Simulation summary

DFT-r2SCAN gives cubic monocalcium silicate perovskite (+4.5% biaxial strain in the (110) plane, other dimensions held) a calculated band gap of 3.38 eV.
PET-OMat-S (machine-learned potential) predicts that Al4Pt2RhAg (space group P4mm) has an elastic constant C44 of 68.81 GPa and a Poisson's ratio (Hill average) of 0.397.
HISS predicts that Lu2Ge2O7 (space group C2/m) has a calculated smallest direct gap of 6.844 eV, a hole mass (harmonic mean over directions) of 2.369 m_e, a shear modulus (Hill average) of 60.51 GPa, a Young's modulus (Hill average) of 160.0 GPa, a Poisson's ratio (Hill average) of 0.322 and a longitudinal speed of sound in a polycrystal of 5.824 km/s.
DFT-HSE06 gives ordered ZnGaSnSb2.5P0.5 (space group C2) a volume of 29.2 Å³ per atom.
DFT-PBEsol gives fcc copper an electron-phonon coupling constant λ of 0.120 and an electrons' mean free path at 300 K of 40.95 nm. In the lab, Cu (Fm-3m) shows an electron–phonon coupling constant of 0.08 (femtosecond pump-probe reflectivity).
AM05 predicts that Cu3O (space group P-31m) has a volume of 10.6 Å³ per atom.
DFT-HSE06 gives Al6P2AsSb3 (space group P3m1) an electron effective mass of 0.24 electron masses.
PET-MAD-S 1.6 (machine-learned potential) predicts that Ba5RaAs3I3 (space group Cm) has a formation energy of -1.82 eV per atom.